Si2 Ti1 (Fddd), unsupported nanowire of diameter 0.56 nm with its axis along [001], made, a shortest and c longest, Ti₅Si₁₀ per period, 15 atoms in total
functional: PBEsol on rescaled r2SCAN geometries
remark: partly reconstructed from the ideal cut
electronic density of states at the Fermi energy, N(E_F): 0.517 states/(eV atom)

Rh (Fm-3m), free-standing 1.76 nm thick (111) film, 8 atomic layers
functional: PBEsol + non-self-consistent spin-orbit coupling on rescaled r2SCAN geometries
remark: the relaxation wasn't fully converged; functionals differ widely on its moments
electronic density of states at the Fermi energy, N(E_F): 1.28 states/(eV atom)

Al3 Zr1 (I4/mmm), disorder due to antisite defects, D0_23 structure, long-range order parameter S = 0.49 (1 = ordered, 0 = random)
functional: PBEsol
remark: a cell changed shape, which a film might not allow
electronic density of states at the Fermi energy, N(E_F): 0.50 states/(eV atom)
per-atom energy increase over the pristine crystal: 0.243 eV/atom

Ir (Fm3̄m), substrate-free layer, 1.11 nm thick, parallel to the (111) plane, 5 atomic layers thick, top surface covered by an ordered fluorine overlayer at 7.8 atoms nm⁻²
functional: PBEsol on rescaled r2SCAN geometries
density of states at the Fermi energy per conductor atom: 1.16 states/(eV atom)

Al5 Mo1 (R3̄c), aluminum atoms randomly occupying molybdenum lattice sites, defect-to-lattice-site ratio 6.2:100, corresponding to 38% of the molybdenum positions
functional: LDA on PBEsol geometries
electronic density of states at the Fermi energy, N(E_F): 0.39 states/(eV atom)

Cu (Fm3̄m), substrate-free layer, 0.72 nm thick, parallel to the (100) plane, 4 atomic layers thick, top surface covered by an ordered fluorine overlayer at 7.8 atoms nm⁻²
functional: r²SCAN
density of states at the Fermi energy per conductor atom: 0.266 states/(eV atom)

Ag (Fm3̄m), substrate-free layer, 1.9 nm thick, parallel to the (111) plane, 8 ML thick
functional: PBEsol + non-self-consistent spin-orbit coupling on rescaled r2SCAN geometries
electronic density of states at the Fermi energy, N(E_F): 0.285 states/(eV atom)

Al1 Co1 (Pm3̄m), substrate-free layer, 1.8 nm thick, parallel to the (110) plane, 9 ML thick
functional: RPBE on rescaled PBEsol geometries
electronic density of states at the Fermi energy, N(E_F): 0.428 states/(eV atom)

Co (Fm-3m), free-standing 0.59 nm diameter [100] nanowire, 9 atoms per repeat
functional: r2SCAN on rescaled PBEsol geometries
remark: another spin state competes
electronic density of states at the Fermi energy, N(E_F): 1.02 states/(eV atom)

Hf1 Si2 (Cmcm), hafnium atoms randomly occupying silicon lattice sites, defect-to-lattice-site ratio 5.9:100, corresponding to 9% of the silicon positions
functional: PBEsol
remark: many defects may have changed form on relaxing; a cell changed shape, which a film might not allow
electronic density of states at the Fermi energy, N(E_F): 0.32 states/(eV atom)

W (Im3̄m), H atoms dispersed at random in the lattice interstices, c = 6.0/100 per lattice site
functional: PBEsol
electronic density of states at the Fermi energy, N(E_F): 0.50 states/(eV atom)

N1 W2 (I4₁/amd), aluminum atoms randomly occupying tungsten lattice sites, defect-to-lattice-site ratio 3.1:100, corresponding to 5% of the tungsten positions
functional: r2SCAN on PBEsol geometries
electronic density of states at the Fermi energy, N(E_F): 0.47 states/(eV atom)

Nb1 P1 (I4₁md), substrate-free layer, 0.67 nm thick, parallel to the (100) plane, 4 ML thick
functional: r²SCAN
electronic density of states at the Fermi energy, N(E_F): 0.601 states/(eV atom)

As1 Nb1 (I4₁md), unsupported nanowire of diameter 1.29 nm with its axis along [110], made, modeled as a periodic Nb₁₈As₁₈ cell of 36 atoms
functional: RPBE on rescaled r2SCAN geometries
remark: partly reconstructed from the ideal cut
electronic density of states at the Fermi energy, N(E_F): 0.508 states/(eV atom)

Pt (Fm3̄m), substrate-free layer, 0.68 nm thick, parallel to the (111) plane, 3 ML thick
functional: PBEsol
electronic density of states at the Fermi energy, N(E_F): 2.32 states/(eV atom)

Si2 W1 (I4/mmm), carbon atoms randomly occupying silicon lattice sites, defect-to-lattice-site ratio 12.2:100, corresponding to 18% of the silicon positions
functional: PBEsol
remark: the lattice partly rebuilt itself on relaxing; a cell changed shape, which a film might not allow; some light atoms bonded to each other
electronic density of states at the Fermi energy, N(E_F): 0.30 states/(eV atom)